{"compound": "barium indium phosphide (BaInP)", "space_group": "P4/nmm, No. 129", "method": "r2SCAN meta-GGA", "DOS within ~0.4 eV of E_F [states/eV per atom]": 0.240}
{"compound": "LaCu2F6", "space_group": "C2/m", "system": "(110) surface, 3.7 Å film", "method": "GGA-PBEsol", "magnetic moment [μB per atom]": 0.1}
{"compound": "cerium nickel arsenide (CeNi2As2)", "space_group": "P4/nmm, No. 129", "system": "(1 0 0)-oriented surface, thickness t = 4.2 Å", "method": "HSE06 hybrid DFT", "E_vac − E_F [eV]": 4.2}
{"compound": "sodium lithium tungsten oxide (Na3LiWO5)", "space_group": "P-1, No. 2", "system": "(1 0 0)-oriented surface, thickness t = 10.4 Å", "method": "N12-SX", "valence band maximum below the vacuum level [eV]": 4.2}
{"compound": "gold bismuth telluride (AuBi2Te)", "space_group": "R-3m, No. 166", "method": "PET-OMat-S (machine-learned potential)", "mean atomic volume [Å^3/atom]": 30}
{"compound": "scandium bismuth selenide (Sc6BiSe3)", "space_group": "P21/m, No. 11", "method": "r2SCAN meta-GGA", "mean atomic volume [Å^3/atom]": 23}
{"compound": "CaAu3Zn3 intermetallic", "space_group": "P63/m, No. 176", "system": "(0001)-oriented surface, thickness t = 4.2 Å", "method": "HSE12", "remark": "doubtful: it includes the strain energy of another functional's geometry", "E_surf [J m-2]": 0.8}
{"compound": "tetragonal YC2", "system": "Ge atom occupying a C lattice site, 1/16 substitution", "method": "OFR2", "DOS within ~0.4 eV of E_F [states/eV per atom]": 0.271}
{"compound": "CaRuAsF", "space_group": "P4/nmm, No. 129", "method": "vdW-DF", "remark": "doubtful: it includes the strain energy of another functional's geometry", "formation energy from the elements [eV per atom]": -1.9}
{"compound": "SrPdAl3 intermetallic", "space_group": "I4mm, No. 107", "system": "(1 0 0)-oriented surface, thickness t = 13.0 Å", "method": "HSEsol", "E_vac − E_F [eV]": 3.9}
{"compound": "Y4Hf3 intermetallic", "space_group": "I4/mmm, No. 139", "method": "r2SCAN meta-GGA", "lattice parameter along the a axis [Å]": 3.284, "c-axis lattice parameter [Å]": 36.13, "density [g/cc]": 7.593, "⟨d_NN⟩ [Å]": 3.228, "average distance between Y and its 12 nearest neighbours [Å]": 3.504}
{"compound": "ordered Cs0.5K0.5C(0 1 0)", "space_group": "Pnma, No. 62", "system": "thickness t = 5.9 Å", "method": "r2SCAN meta-GGA", "valence band maximum below the vacuum level [eV]": 3.2}